DFT results

Calculations on a sheet of In4TeSeS2 [Cm, monoclinic] (layer count 1) with vdW-DF-cx (remark: doubtful) yield an E_vac − E_CBM of 4.10 eV.

Calculations on monoclinic indium digermanate (110) (15.7 Å thick layer) with LDA yield an E_vac − E_CBM of 6.19 eV.

With r2SCAN+D3(BJ), we obtain for a sheet of ordered SnS0.5Se1.5 [Cm, monoclinic] (3L) (remark: doubtful) an E_vac − E_CBM of 5.17 eV.

Calculations on Al2NP (11-20) [R3m, rhombohedral] (6.9 Å thick layer) with r²SCAN yield an E_vac − E_CBM of 3.67 eV.

Calculations on the (110) face of boron nitride (BN) [F-43m, cubic] (7.6 Å thick layer) with GGA-PBEsol yield an E_vac − E_CBM of 4.26 eV. As measured, BN (cubic, F-43m) has an electron affinity of -0.3 eV.

Calculations on Va_{Se} (q = 0) (next to 2 Bi and 1 Sb) in a sheet of BiSbSe2Te (20-atom supercell) with GGA-PBEsol yield an E_vac − E_CBM of 4.67 eV.

With GGA-PBE, we obtain for ordered Al0.5Ga0.5P (11-20) [P3m1, trigonal] (7.8 Å thick layer) an E_vac − E_CBM of 3.92 eV.

With PBE0@PBE, we obtain for zircon-type ZrSiO4 (100) (9.9 Å thick layer) an E_vac − E_CBM of 2.02 eV.